Computed values

1. BaRuO4 (I41/a): TASK (remark: not the ground state) magnetization M 0.33 μB/atom
2. MnZnF4(010) slab (P21/c), 4.8 Å thin film: PBEsol+SOC (remark: not the ground state) magnetization M 0.83 μB/atom
3. EuPd3(111) slab (Pm-3m), 4.7 Å thin film: r²SCAN magnetization M 1.58 μB/atom
4. MnFe2Co3 (Cmmm), (100) surface, 8.3 Å film: r²SCAN magnetization M 2.52 μB/atom
5. VSCl (C2/m), ultrathin sheet, 2-layer-thick film: optPBE-vdW magnetization M 0.67 μB/atom
6. BaVF6(11-20) slab (R-3m), 7.4 Å thin film: HISS magnetization M 0.12 μB/atom
7. CuAl8, thin film exposing the (100) face, film thickness ~8 Å, {110}-oriented with respect to the parent cubic axes, Co in place of the outermost Al: HSE06 magnetization M 0.56 μB/atom
8. CoPtCu2(100) slab (I4/mmm), 3.6 Å thin film: r²SCAN magnetization M 0.62 μB/atom
9. RbErO2(11-20) slab (R-3m), 3.4 Å thin film: PBEsol magnetization M 0.75 μB/atom
10. CrIn2Se2S2 (Imma): PBEsol magnetization M 0.45 μB/atom
11. ErCo2Si2 (I4/mmm): HSE06 magnetization M 0.60 μB/atom
12. Cu2MoBr6 (R-3), ultrathin sheet, 2-layer-thick film: r2SCAN+D3(BJ) magnetization M 0.22 μB/atom
13. YFeF6 (Fm-3m): LDA+U magnetization M 0.62 μB/atom
14. Ba2Fe2OSe2F2 (I4/mmm): HISS magnetization M 0.89 μB/atom
15. Ni2CoIn2 (P-3m1): PBEsol magnetization M 0.45 μB/atom
16. Co3Ga, thin film exposing the (100) face, with a thickness of about 7 Å: WC magnetization M 1.03 μB/atom
17. TaCo5(100) slab (Cmmm), 5.3 Å thin film: PBEsol magnetization M 1.01 μB/atom
18. LiMnIrO6(11-20) slab (P312), 10.0 Å thin film: PBEsol (remark: doubtful) magnetization M 0.11 μB/atom
19. Fe5Ag4Ni (Pmmm): PBEsol magnetization M 1.45 μB/atom
20. Nb2MnRu3 (P4/mmm): AM05 magnetization M 0.72 μB/atom
21. Ti4Ag5Au (Amm2): PBEsol magnetization M 0.21 μB/atom
22. NaLiCuF6(11-20) slab (P312), 10.1 Å thin film: HSE03 magnetization M 0.21 μB/atom